When Zr2Si2TeSe in P4mm (-1% biaxial strain in the (110) plane) is calculated with PET-OMAD-S (machine-learned potential) (remark: without LO-TO splitting), the highest-frequency Γ mode without LO–TO splitting is 324 1/cm.

We ran ωB97X on trigonal Mg2CdZn3Te6 in No. 156 and found that its computed band gap is 6.23 eV.